Computed values

A free-standing 2D crystal of NbSiSe (space group P4/nmm) (layer count 1) was studied in PBEsol+DMFT, where its calculated bandgap energy equals 0.00 eV.

A neutral Zr-on-Zn antisite defect in HfZrMoZn (space group P4mm) (32 atoms per supercell) was studied in r2SCAN, where its average nearest-neighbor outward relaxation at the defect site equals 0.004 Å and its largest host-atom relaxation distance equals 0.201 Å.

Within HSE06, Br incorporated on the Se sublattice in a sheet of ordered GaTe0.25Se0.25S0.5 (substituted fraction x = 1/4) (remark: doubtful) is found to have a workfunction of 3.50 eV.

Within optPBE-vdW, Cd replacing Cu in PdCuSn$_4$ (space group Fmmm) (1-in-4 replacement) (remark: doubtful: it includes the strain energy of another functional's geometry) is found to have a substitution energy E$_{sub}$ of -0.05 eV.

W$_7$MoN$_8$ (space group P2) was studied in optPBE-vdW, where its electronic DOS in a window of about ±0.4 eV centered on the Fermi energy equals 0.522 states/eV per atom.

Within PBEsol, Sc$_3$Ga(10$\bar{1}$0) surface (space group P6$_3$/mmc) (10.7 Å thick film) is found to have an electronic DOS in a window of about ±0.2 eV centered on the Fermi energy of 1.528 states/eV per atom.

A neutral vacant Au site in YAuBi$_2$ (space group C2/m) (32-atom supercell, referenced to the pure elements) was studied in PBEsol, where its formation energy E$_f$ equals 0.61 eV.

NbNi$_4$Al$_5$(101) surface (space group P4/mmm) (8.4 Å thick film) was studied in HSE06, where its electronic DOS in a window of about ±0.2 eV centered on the Fermi energy equals 0.369 states/eV per atom.

Al replacing Sn (site 1 of 2) in Ba$_2$AuSn$_3$ (space group Fmmm) (1-in-12 replacement) was studied in r2SCAN+SOC, where its electronic DOS in a window of about ±0.4 eV centered on the Fermi energy equals 0.367 states/eV per atom.

Within PET-OMAD-S (machine-learned potential), the (100) surface of Sc2In3 (space group P4/m) (17.7 Å film) is found to have a surface energy per unit area of 1.07 J m-2.

A neutral H interstitial defect in Si$_9$C (space group I$\bar{4}$) (30-atom simulation cell, Si-rich chemical potentials) was studied in HSE06 (remark: doubtful: it includes the strain energy of another functional's geometry), where its formation energy E$_f$ equals 1.82 eV.

Within r2SCAN+D3(BJ), TaMoWReSe$_8$ (space group Pmm2) is found to have a density of 8.612 g/cm3, a mean distance to the closest neighbouring atom of 2.525 Å, a unit cell dimension a of 3.361 Å, a lattice parameter b of 12.69 Å, a lattice parameter c of 5.783 Å and an average distance from Mo to its 6 nearest neighbors of 2.536 Å.

MgHgI$_2$(11$\bar{2}$0) surface (space group R$\bar{3}$m) (12.3 Å thick film) was studied in r2SCAN+rVV10, where its calculated minimum direct band gap equals 1.785 eV.

A neutral vacant Te site (8-fold site) in Ni$_6$AlTe$_2$ (space group Cm) (36-atom supercell, referenced to the pure elements) was studied in r2SCAN+rVV10 (remark: doubtful: it includes the strain energy of another functional's geometry), where its formation energy E$_f$ equals 2.72 eV.

Within HSE06, the (010) surface of Ag2AlTe3 (space group Cc) (6.6 Å film) is found to have a workfunction of 5.94 eV.

BaCuAs(110) surface (space group I4$_1$md) (7.8 Å thick film) was studied in r2SCAN, where its surface energy per unit area equals 0.62 J m-2.